HSE06 gives AgAl2CuTe4(100) (space group No. 121) (thickness t = 9.1 Å) a ⟨dNN⟩ of 2.564 Å, a vertical distance between the film's topmost and bottommost nuclei of 9.552 Å and a shortest interatomic distance d_min of 2.423 Å. r²SCAN+rVV10 predicts that CuNiSi2Zr(100) (space group No. 119) (thickness t = 3.7 Å) has a calculated band gap of 0.0 eV. r2SCAN gives Ag5Br2F3(100) (space group No. 12) (thickness t = 5.1 Å) a surface energy of 0.3 J m-2. HSE03 predicts that an Au dopant on a Nb site in D022 niobium trialuminide (1/9 substitution) has a near-Fermi-level density of states (DOS, window half-width ≈ 0.4 eV) of 0.169 states/eV per atom. r2SCAN gives Ge3Ti4W(101) (space group No. 140) (thickness t = 9.0 Å) a vacuum work function of 3.9 eV. HSE06 gives Ag4Au5(100) (space group No. 139) (thickness t = 13.0 Å) a vacuum work function of 4.6 eV. r2SCAN gives Au6La(001) (space group No. 15) (thickness t = 8.9 Å) a calculated band gap of 0.0 eV. r2SCAN gives ThTi2O6 (space group C2/m) a mean nearest-neighbour (NN) distance of titanium for a coordination number of 6 of 1.971 Å. PBEsol gives a neutral Ga vacancy (site 2 of 2) in Ga6AlAs7 (space group R3) (42-atom cell) (remark: doubtful) a calculated largest energy gap near the Fermi level of 0.516 eV. r2SCAN gives CN3Nb3Zr(11-20) (space group No. 156) (thickness t = 7.6 Å) a ⟨dNN⟩ of 2.109 Å, a vertical distance between the film's topmost and bottommost nuclei of 6.158 Å and a shortest interatomic distance d_min of 1.964 Å. HSE12s gives AsMnNb(10-10) (space group No. 189) (thickness t = 16.7 Å) (remark: not the ground state; doubtful) a vacuum work function of 3.9 eV. optPBE-vdW gives Cd3Hg2ZnSbSe5 (space group Cm) (far pair) a calculated ε(lowest unoccupied) − ε(highest occupied) of 0.000 eV. PBEsol gives ScVO3 (space group R-3) a near-Fermi-level density of states (DOS, window half-width ≈ 0.2 eV) of 0.564 states/eV per atom, a spin polarisation of the electronic states near the Fermi level of 99.99 % and a largest atomic spin magnetic moment of 1.538 μB. HSE06 predicts that a C dopant on a S site (3-fold site) in KMo6S8 (space group No. 148) (1/16 substitution) has a near-Fermi-level density of states (DOS, window half-width ≈ 0.4 eV) of 0.263 states/eV per atom. PBEsol predicts that AuNiPd2 (space group No. 123) has a near-Fermi-level density of states (DOS, window half-width ≈ 0.4 eV) of 1.131 states/eV per atom and a largest atomic spin magnetic moment of 0.848 μB. r²SCAN+rVV10 gives PbBi2Po4 (space group R-3m) an enthalpy of formation of -0.2 eV/atom. BLYP+U+D3(BJ) gives a sheet of HoSI (space group Pmmn) (1 layer) a net magnetization of 1.3 Bohr magnetons per atom. HSE06 predicts that the (100) surface of V2AgO6 (space group P-1) (3.5 Å film) (remark: doubtful) has a largest atomic spin magnetic moment of 0.531 μB. optPBE-vdW gives the (11-20) surface of BaPtTeO6 (space group P312) (7.9 Å film) (remark: doubtful: the cells may differ in a second way, such as a distortion that only some of them made, so their differences needn't come from the stated change) an electron affinity (EA) of 5.1 eV. PET-OMAD-S (machine-learned potential) gives an As dopant on a Sn site in RuSn2 (space group No. 140) (1/16 substitution) a substitutional energy of 0.1 eV. HISS gives AsBa2NZn(010) (space group No. 11) (thickness t = 8.3 Å) a calculated band gap of 1.5 eV. PBEsol predicts that a neutral Sn-on-Pd antisite (site 3 of 4) in BiPd9Sn2 (space group No. 123) (supercell size: 24 atoms) has a near-Fermi-level density of states (DOS, window half-width ≈ 0.4 eV) of 0.532 states/eV per atom. BEEF-vdW predicts that the (100) surface of ScNi2Ge2 (space group I4/mmm) (5.8 Å film) has a near-Fermi-level density of states (DOS, window half-width ≈ 0.2 eV) of 0.743 states/eV per atom. r²SCAN+D3(BJ) gives an ultrathin sheet of Hf3S4Se4V (space group No. 6) (thickness of 2 layers) a vacuum work function of 6.0 eV. PBEsol predicts that N2SeTh2(11-20) (space group No. 164) (thickness t = 4.0 Å) has a surface energy of 1.1 J m-2. vdW-DF gives WRhPtNi (space group I-4m2) a near-Fermi-level density of states (DOS, window half-width ≈ 0.2 eV) of 0.662 states/eV per atom and a mean Fermi velocity ⟨vF⟩ of 3.961 10⁵ m/s. PBEsol predicts that Al3Co3Hf2Ru3Zr (space group No. 44) has a B0 of 201 GPa. r2SCAN predicts that AuCoPt8Zn6 (space group No. 65) has a theoretical density of 15.84 g cm⁻³, a ⟨dNN⟩ of 2.663 Å, a length of lattice vector a of 5.688 Å, a lattice constant b of 14.32 Å, a c lattice constant of 5.688 Å and a mean nearest-neighbour (NN) distance of gold for a coordination number of 12 of 2.783 Å. PET-OMat-S (machine-learned potential) predicts that GaPt3Sc4 (space group No. 166) (remark: without LO-TO splitting) has a highest Γ-point phonon frequency of 236 cm^-1. r2SCAN predicts that KBa2BiO5 (space group Immm) has a volume per atom of 19 A^3/atom. r²SCAN+SOC gives an Ag dopant on a Bi site (next to 1 Bi and 3 Pd) in Bi8Pd3Pt (space group No. 148) (1/16 substitution) a near-Fermi-level density of states (DOS, window half-width ≈ 0.4 eV) of 0.453 states/eV per atom. EV93 gives BaInMgSr(110) (space group No. 216) (thickness t = 5.8 Å) a near-Fermi-level density of states (DOS, window half-width ≈ 0.2 eV) of 0.952 states/eV per atom.